Simulation summary

[LDA] wurtzite ZnS doped with 41.7% Ca on the cation sites, unstressed, disorder represented by a single Zn28Ca20S48 quasirandom cell (remark: not checked against measurements): static permittivity perpendicular to c (at fixed strain) = 9.57, static permittivity along c (at fixed strain) = 12.08, optical permittivity perpendicular to c = 5.39, optical permittivity along c = 5.58
[r²SCAN] wurtzite ZnS doped with 8.33% Ca on the cation sites, unstressed, disorder represented by a single Zn44Ca4S48 quasirandom cell (remark: not checked against measurements): static permittivity perpendicular to c (at fixed strain) = 8.33, static permittivity along c (at fixed strain) = 9.17, optical permittivity perpendicular to c = 5.22, optical permittivity along c = 5.31
[r²SCAN] wurtzite ZnS doped with 4.17% Cd on the cation sites, unstressed, disorder represented by a single Zn46Cd2S48 quasirandom cell (remark: not checked against measurements): static permittivity perpendicular to c (at fixed strain) = 8.29, static permittivity along c (at fixed strain) = 8.81, optical permittivity perpendicular to c = 5.35, optical permittivity along c = 5.46
[r²SCAN] wurtzite polymorph of GaN with As substituting for 4.17 of every 100 anions, Ga48N46As2 supercell, zero stress (remark: not checked against measurements): static permittivity perpendicular to c (at fixed strain) = 10.07, static permittivity along c (at fixed strain) = 11.43
[GGA-PBEsol] wurtzite-phase AlN in which 25% of the cations are replaced by magnesium and 25% by hafnium, with the substituents filling neighboring basal cation layers one by one, Al24Mg12Hf12N48 supercell, zero stress: static permittivity perpendicular to c (at fixed strain) = 10.01, static permittivity along c (at fixed strain) = 11.17
[LDA] wurtzite polymorph of Zn0.67Mg0.33O with Se substituting for 4.17 of every 100 anions, unstressed, disorder represented by a single Zn32Mg16O46Se2 quasirandom cell (remark: not checked against measurements): static permittivity perpendicular to c (at fixed strain) = 7.95, static permittivity along c (at fixed strain) = 9.09
[r²SCAN+rVV10] Mg and Sn co-doped wurtzite GaN (16.7% and 16.7% of cation sites, respectively), unstressed, disorder represented by a single Ga32Mg8Sn8N48 quasirandom cell (remark: not checked against measurements): static permittivity perpendicular to c (at fixed strain) = 10.19, static permittivity along c (at fixed strain) = 11.38